Relaxed structures from a DFT study of these cases:
- tetrakis(dimethylamido)hafnium adsorbed on a full inhibitor layer of aniline (bound by aniline → C6H6N* + ½ H2; 3.4 per nm²) on bare WC(0001), ending in W
- the reaction [C6H5N]H* + Hf(NMe2)4 → [C6H5N]Hf(NMe2)3* + HNMe2 (Hf(NMe2)4 = tetrakis(dimethylamido)hafnium) at a full inhibitor layer of aniline (bound by aniline → C6H6N* + ½ H2; 3.4 per nm²) on bare WC(0001), ending in W
- the reaction Hf(NMe2)4 → C8H23HfN4* + H* (by C-H scission; Hf(NMe2)4 = tetrakis(dimethylamido)hafnium) at a full inhibitor layer of aniline (bound by aniline → C6H6N* + ½ H2; 3.4 per nm²) on bare WC(0001), ending in W
- the reaction Hf(NMe2)4 → Hf(NMe2)3* + NMe2* (Hf(NMe2)4 = tetrakis(dimethylamido)hafnium) at a full inhibitor layer of aniline (bound by aniline → C6H6N* + ½ H2; 3.4 per nm²) on bare WC(0001), ending in W
- tetrakis(dimethylamido)hafnium adsorbed on a full inhibitor layer of aniline (bound by aniline → C6H6N* + ½ H2; 3.4 per nm²), less one molecule per cell, on bare WC(0001), ending in W
- the reaction Hf(NMe2)4 → C8H23HfN4* + H* (by C-H scission; Hf(NMe2)4 = tetrakis(dimethylamido)hafnium) at a full inhibitor layer of aniline (bound by aniline → C6H6N* + ½ H2; 3.4 per nm²), less one molecule per cell, on bare WC(0001), ending in W

They can include metastable forms and reference structures, such as a clean host or a free molecule. Learned potentials proposed many of the starting structures, and made any amorphous part.

A slab (C48H12N2W48), relaxed in r2SCAN+rVV10 with the first 36 atoms held:
110
Lattice="10.0706 0 0 -5.0353 8.7213 0 0 0 25" pbc="T T F"
W 0 0 6
W 5.035 0 6
W 2.518 1.454 6
W 7.553 1.454 6
W 0 2.907 6
W 5.035 2.907 6
W -2.518 4.361 6
W 2.518 4.361 6
W 0 5.814 6
W 5.035 5.814 6
W -2.518 7.268 6
W 2.518 7.268 6
C 1.679 0 7.416
C 6.714 0 7.416
C -0.839 1.454 7.416
C 4.196 1.454 7.416
C 1.679 2.907 7.416
C 6.714 2.907 7.416
C -0.839 4.361 7.416
C 4.196 4.361 7.416
C -3.357 5.814 7.416
C 1.679 5.814 7.416
C -0.839 7.268 7.416
C 4.196 7.268 7.416
W 0 0 8.833
W 5.035 0 8.833
W 2.518 1.454 8.833
W 7.553 1.454 8.833
W 0 2.907 8.833
W 5.035 2.907 8.833
W -2.518 4.361 8.833
W 2.518 4.361 8.833
W 0 5.814 8.833
W 5.035 5.814 8.833
W -2.518 7.268 8.833
W 2.518 7.268 8.833
C 9.232 1.448 10.247
C -0.841 7.266 10.247
C 1.678 0.001 10.252
C 4.197 1.459 10.253
C 1.685 2.908 10.251
C 6.71 2.913 10.255
C -0.843 4.365 10.25
C 4.199 4.36 10.256
C 1.682 5.815 10.251
C 6.713 5.813 10.254
C 4.197 7.265 10.254
C 1.678 8.718 10.251
W -0.002 2.904 11.649
W 10.067 0.001 11.671
W 2.524 1.453 11.669
W 7.551 1.455 11.66
W 5.035 2.913 11.681
W 2.525 4.366 11.669
W 7.546 4.367 11.68
W -0.001 5.818 11.664
W 5.037 5.811 11.674
W -2.517 7.266 11.669
W 2.52 7.258 11.675
W -0.005 8.719 11.657
C 4.196 1.456 13.122
C 9.216 1.451 13.104
C 1.699 2.911 13.075
C 6.716 2.92 13.111
C 4.197 4.348 13.124
C -0.86 4.37 13.082
C -3.35 5.813 13.114
C 1.674 5.815 13.12
C -0.839 7.26 13.094
C 4.202 7.27 13.111
C -3.368 8.719 13.105
C 1.668 8.702 13.078
W 7.495 1.418 14.44
W 0.043 2.943 14.407
W -2.538 7.271 14.445
W 2.509 1.447 14.457
W -2.483 4.376 14.545
W 2.542 4.38 14.521
W -0.008 5.8 14.497
W 5.047 5.825 14.46
W 2.507 7.276 14.507
W -0.037 8.717 14.469
W 5.039 8.693 14.462
W 5.065 2.914 14.557
C -0.735 4.26 16.011
C 1.648 8.686 16.026
C 1.44 2.984 16.232
C 6.765 2.452 16.431
C -0.058 2.943 16.437
C 7.495 1.156 16.494
C 5.301 0.003 16.648
H 1.92 2.036 16.573
C 2.147 4.213 16.715
C -0.057 5.425 16.69
C 5.319 2.495 16.785
H 7.322 3.309 16.824
C 4.762 1.224 17.133
C 1.304 5.295 17.122
H -0.131 7.831 17.116
H 8.278 0.995 17.225
H -0.468 2.378 17.266
H 3.048 4.075 17.306
H -0.689 6.077 17.284
H 5.014 3.33 17.413
H 3.146 0.342 18.008
N 3.715 1.174 17.998
N 1.84 6.202 17.979
H 2.849 6.227 17.993
H 1.442 7.131 17.967
H 3.237 2.033 18.214

A slab (C56H36HfN6W48), relaxed in r2SCAN+rVV10 with the first 36 atoms held:
147
Lattice="10.0706 0 0 -5.0353 8.7213 0 0 0 30" pbc="T T F"
W 0 0 6
W 5.035 0 6
W 2.518 1.454 6
W 7.553 1.454 6
W 0 2.907 6
W 5.035 2.907 6
W -2.518 4.361 6
W 2.518 4.361 6
W 0 5.814 6
W 5.035 5.814 6
W -2.518 7.268 6
W 2.518 7.268 6
C 1.679 0 7.416
C 6.714 0 7.416
C -0.839 1.454 7.416
C 4.196 1.454 7.416
C 1.679 2.907 7.416
C 6.714 2.907 7.416
C -0.839 4.361 7.416
C 4.196 4.361 7.416
C -3.357 5.814 7.416
C 1.679 5.814 7.416
C -0.839 7.268 7.416
C 4.196 7.268 7.416
W 0 0 8.833
W 5.035 0 8.833
W 2.518 1.454 8.833
W 7.553 1.454 8.833
W 0 2.907 8.833
W 5.035 2.907 8.833
W -2.518 4.361 8.833
W 2.518 4.361 8.833
W 0 5.814 8.833
W 5.035 5.814 8.833
W -2.518 7.268 8.833
W 2.518 7.268 8.833
C 4.196 1.458 10.249
C 1.682 2.909 10.25
C -0.842 4.363 10.25
C -0.839 7.269 10.243
C 1.675 0 10.252
C 9.232 1.448 10.252
C 6.713 2.911 10.252
C 4.198 4.363 10.255
C 1.685 5.82 10.256
C 6.708 5.813 10.253
C 4.193 7.267 10.263
C 1.682 8.716 10.256
W 5.036 0.002 11.654
W 2.522 1.45 11.661
W 7.557 1.452 11.663
W -0.004 2.899 11.653
W 5.036 2.913 11.668
W 2.522 4.367 11.662
W 7.546 4.368 11.673
W 0.003 5.818 11.655
W 5.03 5.814 11.68
W -2.518 7.267 11.659
W 2.52 7.266 11.698
W 5.027 8.719 11.68
C 9.235 1.43 13.125
C 4.203 1.461 13.102
C 1.691 2.902 13.067
C 6.719 2.924 13.097
C 4.188 4.343 13.104
C -0.86 4.363 13.071
C -3.35 5.805 13.11
C 1.675 5.83 13.134
C -0.825 7.269 13.059
C -3.376 8.715 13.101
C 1.667 8.705 13.099
C 4.181 7.281 13.167
W 2.52 1.441 14.427
W 7.493 1.454 14.437
W 0.035 2.946 14.429
W -2.481 7.279 14.412
W 4.976 0.009 14.475
W 5.053 2.927 14.521
W 2.522 4.34 14.486
W -2.472 4.381 14.54
W -0.022 5.815 14.47
W 5.038 5.783 14.467
W 2.495 7.282 14.627
W -4.993 8.699 14.566
H -4.149 7.197 15.338
C 6.623 0.196 15.974
C -0.738 4.342 16.035
C 1.42 2.992 16.277
C 6.709 2.613 16.363
C 7.456 1.335 16.481
C -0.076 3.043 16.466
H 1.871 2.048 16.636
C 2.201 4.192 16.639
C 1.451 5.4 16.62
C 0.011 5.522 16.58
C 5.282 0.137 16.664
H 7.255 3.493 16.735
H 4.938 5.836 16.72
C 5.271 2.619 16.77
N 2.242 6.563 16.821
C -4.641 8.651 16.906
H -3.543 8.564 17.025
H 8.216 1.181 17.239
C 4.75 1.355 17.171
H -0.482 6.247 17.219
H 3.149 6.368 17.223
H -0.053 7.964 17.203
H 0.12 0.921 17.271
H -0.532 2.493 17.278
H 3.08 4.135 17.273
H 4.955 3.473 17.365
H 1.793 7.267 17.398
H 6.404 6.295 17.587
C 5.307 6.354 17.673
N 4.823 7.679 17.814
H 3.183 0.466 18.123
N 3.745 1.305 18.09
H 3.234 2.154 18.273
H 4.984 5.712 18.502
H -1.702 3.565 18.921
H 0.674 3.107 19.234
H 7.176 2.321 19.301
H 1.292 5.758 19.356
Hf 3.968 8.451 19.521
C 8.121 2.762 19.635
H 0.083 7.908 19.641
N -0.9 1.766 19.693
H -3.173 7.917 19.658
H 3.007 5.685 19.805
N 2.156 7.611 19.944
H 1.17 1.601 20.035
C 0.384 2.364 19.996
C 2.051 6.166 20.042
H 6.003 0.613 20.182
C 0.903 8.249 20.291
H 7.948 3.236 20.614
C -3.425 7.51 20.644
H -3.076 6.465 20.66
N 5.222 7.607 20.884
H 0.382 2.875 20.971
H 1.773 5.85 21.059
H 0.61 8.027 21.328
H -2.838 8.061 21.395
H 5.129 5.984 22.239
C 4.854 7.049 22.167
H 3.777 7.128 22.325
H 5.355 7.569 22.997

A slab (C56H36HfN6W48), relaxed in r2SCAN+rVV10 with the first 36 atoms held:
147
Lattice="10.0706 0 0 -5.0353 8.7213 0 0 0 30" pbc="T T F"
W 0 0 6
W 5.035 0 6
W 2.518 1.454 6
W 7.553 1.454 6
W 0 2.907 6
W 5.035 2.907 6
W -2.518 4.361 6
W 2.518 4.361 6
W 0 5.814 6
W 5.035 5.814 6
W -2.518 7.268 6
W 2.518 7.268 6
C 1.679 0 7.416
C 6.714 0 7.416
C -0.839 1.454 7.416
C 4.196 1.454 7.416
C 1.679 2.907 7.416
C 6.714 2.907 7.416
C -0.839 4.361 7.416
C 4.196 4.361 7.416
C -3.357 5.814 7.416
C 1.679 5.814 7.416
C -0.839 7.268 7.416
C 4.196 7.268 7.416
W 0 0 8.833
W 5.035 0 8.833
W 2.518 1.454 8.833
W 7.553 1.454 8.833
W 0 2.907 8.833
W 5.035 2.907 8.833
W -2.518 4.361 8.833
W 2.518 4.361 8.833
W 0 5.814 8.833
W 5.035 5.814 8.833
W -2.518 7.268 8.833
W 2.518 7.268 8.833
C 4.196 1.46 10.248
C -0.843 4.362 10.249
C 1.683 5.817 10.249
C -0.841 7.266 10.243
C 1.677 0 10.251
C 9.233 1.448 10.251
C 1.683 2.908 10.251
C 6.712 2.911 10.254
C 4.198 4.362 10.256
C 6.71 5.812 10.254
C 4.197 7.265 10.258
C 1.681 8.718 10.25
W 5.033 0.002 11.649
W 2.522 1.454 11.666
W 7.557 1.453 11.664
W -0.003 2.901 11.655
W 5.036 2.914 11.675
W 2.521 4.365 11.667
W 7.545 4.366 11.677
W 0 5.816 11.657
W 5.034 5.812 11.679
W -2.519 7.268 11.663
W 2.521 7.259 11.681
W 5.032 8.72 11.679
C 1.662 0.003 13.108
C 9.234 1.434 13.127
C 4.201 1.463 13.102
C 1.695 2.912 13.077
C 6.718 2.914 13.107
C 4.182 4.34 13.114
C -0.857 4.366 13.077
C -3.353 5.807 13.114
C 1.667 5.819 13.115
C -0.828 7.267 13.065
C 4.199 7.28 13.137
C 1.668 8.706 13.077
W 7.502 1.419 14.445
W 2.526 1.46 14.434
W 0.04 2.953 14.424
W -2.482 7.277 14.421
W 4.986 0.006 14.459
W 5.062 2.912 14.54
W -2.479 4.369 14.531
W 2.524 4.386 14.521
W -0.017 5.816 14.487
W 5.016 5.786 14.477
W 2.473 7.285 14.507
W -4.996 8.695 14.562
H 5.914 7.185 15.325
C -0.772 4.313 16.004
C 1.624 8.702 16.045
C 1.399 3.063 16.283
C 6.752 2.464 16.43
C 7.464 1.171 16.505
C -0.097 3.027 16.454
H 4.52 5.891 16.586
C 5.264 0.04 16.65
H 1.889 2.142 16.653
C 2.102 4.315 16.723
C -0.119 5.491 16.681
C 5.306 2.53 16.777
H 7.317 3.322 16.807
C -4.573 8.583 16.886
H -3.478 8.411 16.962
C 4.745 1.268 17.149
C 1.228 5.378 17.144
H -0.184 7.872 17.112
H 8.292 1.019 17.184
H 0.287 0.867 17.294
H -0.539 2.463 17.266
H 2.987 4.183 17.342
H -0.771 6.139 17.259
H 5.011 3.374 17.399
H 6.134 6.012 17.374
C 5.072 6.257 17.519
N 4.83 7.633 17.776
N 3.73 1.247 18.049
N 1.701 6.266 18.047
H 2.703 6.378 18.115
H 1.224 7.154 18.104
H 3.166 0.418 18.155
H 3.269 2.115 18.274
H 4.683 5.623 18.327
H -2.668 6.925 18.857
H 8.105 3.325 18.952
H 0.429 3.535 19.175
H 7.294 1.821 19.386
Hf 4.672 8.517 19.609
N -0.697 1.83 19.748
C 8.094 2.504 19.688
C -2.495 7.235 19.891
H -1.503 7.713 19.941
H 1.342 2.272 20.024
C 0.375 2.781 19.977
N -3.538 8.129 20.336
H -2.435 6.322 20.505
H 1.256 7.056 20.649
H 6.776 0.041 20.676
H 7.816 2.944 20.66
H 3.003 5.306 20.654
N 3.343 7.395 20.671
H 0.241 3.327 20.924
H 4.699 5.798 20.866
C 3.665 6.055 21.119
C 1.995 7.766 21.05
H 2.667 0.521 21.711
C -3.287 8.636 21.673
H 0.924 0.556 22.008
H 1.872 7.784 22.144
H 3.557 5.954 22.209
H -3.181 7.825 22.408
